Calculations on monoclinic Hf₂PtSe₄TeS (space group Cm, No. 8) with DFT (LDA) yield a mean atomic volume of 23 A^3/atom. Calculations on neutral Zn on the Ga site (Zn_Ga) (site 1 of 3) in tetragonal Ca₂Cu₃ZnGa₄ (space group P4̄m2, No. 115) (30-atom cell) with r2SCAN+D3(BJ) yield a N(E) within ~0.4 eV of EF of 0.388 states/eV per atom. With DFT-PBEsol, we obtain for tetragonal CuGa₂AsTe₂ (space group I4̄m2, No. 119) a C44 of 38.91 GPa, a Poisson's ratio (Hill) of 0.287, a polycrystalline longitudinal elastic wave velocity vl of 4.119 km/s, a polycrystalline transverse sound velocity of 2.251 km/s and a ΘD (elastic) of 254.3 K. With HISS, we obtain for the (001) surface of orthorhombic MoAl₂ (space group Cmcm, No. 63) (11.0 Å film) (remark: doubtful: it includes the strain energy of another functional's geometry) an E_surf of 2.6 J/m^2. With DFT-HSE06, we obtain for CsRbTeF6 (space group P3) a computed largest energy gap near the Fermi level of 6.275 eV and a computed ε(lowest unoccupied) − ε(highest occupied) of 6.275 eV. Calculations on lithium niobate-type magnesium titanate with HISS yield a computed bandgap energy of 6.0 eV. As measured, MgTiO3 (geikielite, R-3) has a band gap of 3.7 eV. Calculations on tetragonal ordered MgSe₀.₈Te₀.₂ (space group I4̄m2, No. 119) with rVV10 yield an E_form of -1.2 eV/atom. Calculations on neutral Ir on the Cu site (Ir_Cu) in tetragonal Ti₂MnIr₂CuGa₂ (space group P4̄m2, No. 115) (32-atom cell) with SCAN+rVV10 yield a N(E) within ~0.4 eV of EF of 0.340 states/eV per atom. With DFT-r2SCAN, we obtain for Si at the Ge position (Si_Ge) (next to 6 Co and 3 Ti) in trigonal TiCoGe (space group P31m, No. 157) (1 in 9) (remark: doubtful) a N(E) within ~0.4 eV of EF of 0.511 states/eV per atom, a spin polarization near the Fermi level of -0.14 %, a total spin moment ms of the cell of 3.394 Bohr magnetons and a maximum local spin moment of 1.199 Bohr magnetons. With SevenNet-l3i5 (machine-learned potential), we obtain for a neutral In vacancy (V_In) (site 2 of 2) in monoclinic ordered Sc₀.₃₇₅In₀.₃₇₅Ga₀.₂₅N (space group P2/m, No. 10) (32-atom cell, from the pure elements) a formation energy of 0.9 eV. Calculations on a neutral Ga vacancy (V_Ga) (site 2 of 2) in tetragonal ordered In₀.₅Ga₀.₅As (space group I4̄2m, No. 121) (32-atom cell, from the pure elements) with DFT-PBEsol yield a formation energy of 3.1 eV. Calculations on neutral Ge on the Si site (Ge_Si) (site 2 of 3) in tetragonal Ge₄Si₃ (space group I4̄m2, No. 119) (70-atom cell, Si-rich) with DFT-HSE06 (remark: doubtful: it includes the strain energy of another functional's geometry) yield a formation energy of 0.0 eV. Calculations on the (100) surface of tetragonal Ra₂MgF₆ (space group I4/mmm, No. 139) (4.1 Å film) with SOGGA yield a computed bandgap energy of 6.1 eV. With DFT (LDA), we obtain for the (010) surface of monoclinic NaSnF₂Br (space group P2₁/m, No. 11) (8.1 Å film) an EA of 2.6 eV. With DFT-PBEsol, we obtain for a (11-20) film of AuBi2As (about 10 Å thick (on the ordered crystal's own axes), with Ag for the outermost Au) a N(E) within ~0.2 eV of EF of 0.437 states/eV per atom. Calculations on Pt at the Cu position (Pt_Cu) (next to 10 Cu and 2 Ti) in tetragonal TiCu₈ (space group I4/mmm, No. 139) (1 in 24) with MACE-MPA-0 (machine-learned potential) yield an energy of substitution of -1.2 eV.